Simulation summary

* pristine (001) facet of m-HfO2, surface O atom (bonded to 2 Hf; level with the adsorbate-free surface's top heavy atom) beside intact adsorbed B2H6, surface concentration Γ = 0.95 nm⁻²: PBEsol ΔSCF on r2SCAN+rVV10 geometries (remark: its lab check passed, but had no case like this; the surface is metastable, as it has a lower form; at best metastable, as a reacted form is lower; a bond of the surface opens) core-level O 1s binding energy (from the vacuum level of the adsorbate-free surface, calibrated to one measured line) 535.22 eV, core-level O 1s binding-energy shift (relative to the substrate's own line) -0.96 eV
* a-InZnO (In:Zn = 5:1), O atom (bonded to 3 In; to 4 In without the defect; 3.82 Å from the defect) at interstitial H (charge -1; as a hydroxyl; nearest metals In at 2.6 Å, In at 2.8 Å, In at 2.8 Å, In at 2.8 Å and In at 2.8 Å): HSE06 on r2SCAN geometries (remark: such values missed their lab check; a learned potential made the glass; it may ionize in a larger cell; metals trap two of the electrons, and in HSE06 such forms are almost never as stable as charge +1; includes a lasting rearrangement of the glass) quadrupole coupling C_Q of ¹⁷O 5.39 MHz
* hexagonal Hf (No. 194), B_i diffusion, highest-D direction, (001) in-plane: r2SCAN + harmonic transition-state theory (remark: this method missed its lab check on diffusivities) log10 of the diffusivity in m²/s (100 °C) -34.6, log10 of the diffusivity in m²/s (400 °C) -21.7, log10 of the diffusivity in m²/s (800 °C) -15.7, activation energy of diffusion (Arrhenius slope at 400 °C) 2.15 eV, log10 of the diffusion prefactor D0 in m²/s (400 °C) -5.6
* amorphous In-Ga-Zn oxide (In:Ga:Zn = 2:3:1), O atom (bonded to 4 In at 2.17 to 2.23 Å), defect-free, quenched sample 7: r2SCAN with semicore states (remark: such values missed their lab check; a learned potential made the glass) quadrupole coupling C_Q of ¹⁷O 1.06 MHz
* gaseous SiMe3(CH2tBu), name: trimethyl(neopentyl)silane: binary-encounter-Bethe (BEB) theory on G0W0 levels//ωB97X-D3(BJ) (remark: this method missed its lab check) peak total electron-impact ionization cross section 28.1 Å²
* In-Ga-Zn oxide (amorphous, 2:1:1 metal atomic ratio), O atom (bonded to 2 In and 1 Ga; 2.51 Å from the defect) at an O vacancy holding one H (charge -1; as H on metal; the missing O was bonded to 1 In, 1 Ga and 1 Zn; nearest metals Ga at 1.5 Å, In at 1.9 Å, Zn at 2.4 Å, Ga at 3.4 Å and Ga at 3.6 Å): LAK on r2SCAN geometries (remark: such values missed their lab check; a learned potential made the glass; it may ionize in a larger cell; metals trap two of the electrons, and in HSE06 such forms are almost never as stable as charge +1) quadrupole coupling C_Q of ¹⁷O 2.33 MHz
* In-Ga-Zn oxide (amorphous, 3:2:1 metal atomic ratio), O atom (bonded to 3 In and 1 Ga; 3.05 Å from the defect) at an O vacancy (charge 0; the missing O was bonded to 3 In and 1 Zn; nearest metals In at 1.9 Å, Zn at 1.9 Å, In at 2.1 Å, In at 3.2 Å and Zn at 3.5 Å): LAK on r2SCAN geometries (remark: such values missed their lab check; a learned potential made the glass; it may ionize in a larger cell) quadrupole coupling C_Q of ¹⁷O -1.77 MHz
* a free-standing (-111) film of 6 cation layers cut from monoclinic (P21/c) HfO2, with 2 H2O taken up on each face, doped with 2 Al for Hf and 1 O vacancy per 44 Å² cell, dopants in the outermost cation layer: one-shot HSE06 on r2SCAN+rVV10 orbitals and geometries (remark: not checked against measurements; includes a lasting rearrangement of the host) solution energy (taking up corundum and giving off monoclinic HfO2) 0.347 eV per Al
* the gas-phase ligand exchange Ni(EtCp)2 + Al(CH3)3 → Ni(EtCp)(CH3) + Al(EtCp)(CH3)2: PBE0-D3(BJ)//ωB97X-D3(BJ) (remark: not checked against measurements) reaction enthalpy at 298 K 102.2 kJ/mol
* hexagonal TaN (No. 187), Zn_i diffusion: DFT-r2SCAN Bader charge of Zn (in the lowest state) 0.03 e, magnetic moment of Zn (in the lowest state) 0 μB, relaxation volume (in the lowest state) 15.4 Å³, shortest Zn-N distance (in the lowest state) 1.87 Å, shortest Zn-Ta distance (in the lowest state) 2.37 Å
* (001) silicon with a nitrided SiO2 dielectric, regular Si-Si bond with added O (charge 0; 1.1 Å into the Si from the interface; nearest its centre are O at 0.2 Å, Si at 1.6 Å and Si at 1.6 Å) in a stack: PBEsol on HSE06 geometries (remark: atoms' shifts narrowly missed their lab check; one small model of the interface) initial-state Si 2p binding-energy shift caused by the defect (one atom 3.2 Å from the defect's centre) 0.10 eV, initial-state Si 2p binding-energy shift caused by the defect (one atom 3.3 Å from the defect's centre) 0.10 eV, initial-state Si 2p binding-energy shift caused by the defect (mean over 2 atoms 3.4 Å from the defect's centre) 0.05 eV, initial-state Si 2p binding-energy shift caused by the defect (one atom 3.8 Å from the defect's centre) 0.01 eV, initial-state O 1s binding-energy shift caused by the defect (one atom 4.0 Å from the defect's centre) 0.00 eV, initial-state N 1s binding-energy shift caused by the defect (one atom 4.0 Å from the defect's centre) 0.01 eV
* the aqueous cleavage of the Ge-N bond of GeF3-NH2 (a cluster model of the oxidised surface of a nitride of Ge) by H3PO4, 3 further explicit waters, etchant at 1 mol/L, associative path: ωB97M-V/C-PCM//B3LYP-D4 (remark: this method missed its lab check; the change with temperature is unreliable) log10 of the Eyring rate per bond in s⁻¹ (80 °C, 1 mol/L of etchant) -1.4, log10 of the Eyring rate per bond in s⁻¹ (160 °C, 1 mol/L of etchant) 1.3
* wurtzite ZnO(10-10) face after fluorination to 11.9 F atoms per nm², Cl atom (bonded to 2 Zn of the surface) of reacted SiHCl3 (split into Cl2HSi (on O) and Cl (on Zn)), surface concentration Γ = 0.75 nm⁻²: r2SCAN+rVV10 (remark: the surface is metastable, as it has a lower form; other products may be lower) bond length Cl-Zn (to the surface) 2.28 Å, height above the adsorbate-free surface's top heavy atom 1.7 Å
* Al2O3/GaN(0001), Ga atom (bonded to 2 N at 1.92 to 1.95 Å and 2 O at 1.93 to 1.97 Å; 1.8 Å from the defect's centre; 0.9 Å into the GaN from the interface at the Ga face (0001) of GaN) at an N vacancy (charge +3; 1.5 Å into the GaN from the interface at the Ga face (0001) of GaN) in a stack: HSE06 ΔSCF (remark: atoms' shifts narrowly missed their lab check; one small model of the interface; the glass has partly ordered; includes a wider rearrangement of the stack; atoms move off their sites) core-level Ga 2p binding-energy shift (relative to the same atom without the defect) 1.76 eV
* Cu2O (Pn-3m), Na on Cu's site next to interstitial H, in its lowest form at each charge: DFT-HSE06 (remark: the supercell may bias an open shell's anisotropy; not checked against measurements) lowest principal value of the elastic dipole (positive if it expands the crystal) (charge 0) 5.3 eV, middle principal value of the elastic dipole (positive if it expands the crystal) (charge 0) 6.7 eV, highest principal value of the elastic dipole (positive if it expands the crystal) (charge 0) 8.8 eV
* P21/c Hf0.5Zr0.5O2 co-doped with 3.12% Al on the cation sublattice and 1.56% H on the anion sublattice, zero pressure, one Zr16Hf15AlO63H SQS: r2SCAN+rVV10 mean Born effective charge of Al 3.38 e, mean Born effective charge of Hf 5.15 e, mean Born effective charge of Zr 5.23 e, mean Born effective charge of O -2.59 e, mean Born effective charge of H -0.89 e
* originally adsorbate-free Si(111) in the (2×2) adatom/rest-atom reconstruction, with 2.6 Br nm⁻² added by adsorption, reaction 1/2 Br2(g) → Br(surface), 1.53 nm^2 surface supercell: HSE06//r2SCAN+rVV10 (remark: r2SCAN+rVV10 missed its lab check on metals) mean reaction energy (from zero up to this coverage) -2.32 eV, mean reaction energy (from 1.3 per nm² up to this coverage) -2.37 eV
* a-GaZnO (Ga:Zn = 2:1), O atom (bonded to 1 Ga and 2 Zn at 1.78 to 1.98 Å), pristine, quenched model 7: r2SCAN with semicore states (remark: such values missed their lab check; a learned potential made the glass) quadrupole coupling C_Q of ¹⁷O 5.21 MHz
* a-InGaO (In:Ga = 1:5), O atom (bonded to 3 Ga at 1.90 to 1.95 Å), pristine, quenched model 3: LAK on r2SCAN geometries (remark: such values missed their lab check; a learned potential made the glass) quadrupole coupling C_Q of ¹⁷O 6.28 MHz
* gaseous Bi2Br6 in the saturated vapor over solid BiBr3, layered C2/m structure, 2 f.u. per primitive cell: rev-vdW-DF2 (remark: this method missed its lab check on differences between like compounds; melting and decomposition are ignored; this functional's sublimation energies depend on the pseudopotentials) mole fraction (at the temperature where the vapor pressure is 1 Torr) 1.3e-05
* H_i defect in amorphous In-Si oxide, cation ratio In:Si = 5:1, 155-atom supercell, sample 2: r2SCAN + transition-state theory (remark: a learned potential made the glass; the activation energy is too high, to judge by measurements on In-Ga-Zn oxides) log10 of the defect's diffusivity in cm²/s (charge +1, at 100 °C) -17.1, log10 of the defect's diffusivity in cm²/s (charge +1, at 200 °C) -13.9, log10 of the defect's diffusivity in cm²/s (charge +1, at 300 °C) -11.9, log10 of the defect's diffusivity in cm²/s (charge +1, at 400 °C) -10.6
* 4H-SiC, nearest-neighbor B_C–Si_C pair, energetically preferred configuration in each charge state: DFT-r2SCAN (remark: not checked against measurements) relaxation volume (charge -1, Fermi level at the valence band top) 20.9 Å³, relaxation volume (charge -1, Fermi level at the conduction band bottom) 20.6 Å³, slope of the formation energy with tensile biaxial strain in the (001) plane (charge -1, Fermi level at the valence band top) -498 meV/%, slope of the formation energy with tensile strain under uniaxial stress along [100] (charge -1, Fermi level at the valence band top, minimum over orientations) -203 meV/%, slope of the formation energy with tensile strain under uniaxial stress along [100] (charge -1, Fermi level at the valence band top, maximum over orientations) -192 meV/%
* the reaction CH3NCH* → CH3N* + CH* on Si/Ti-terminated Ti5Si3(0001): harmonic transition-state theory on rev-vdW-DF2 (remark: this method missed its lab check on barriers; the program warned about an electronic state) log10 of the forward rate constant in s⁻¹ (200 °C) 2.3, log10 of the forward rate constant in s⁻¹ (300 °C) 4.2, log10 of the forward rate constant in s⁻¹ (400 °C) 5.6, log10 of the backward rate constant in s⁻¹ (300 °C, per site at unit coverages) -6.8
* La- and W-codoped o-ZrO2 (Pca2₁), La at 12.5% and W at 6.25% of the cation sublattice, fully relaxed, one Zr26La4W2O64 special quasirandom structure (SQS), single-domain, x_1 along the long axis and x_3 along P, with P referenced to fluorite: DFT (LDA) (remark: not checked against measurements) piezoelectric constant d33 -9.4 pm/V, piezoelectric constant d31 2.0 pm/V, piezoelectric constant d32 3.1 pm/V, piezoelectric constant d15 1.7 pm/V, piezoelectric constant d24 22.9 pm/V, piezoelectric constant d33,f of a clamped film (along c) -7.35 pm/V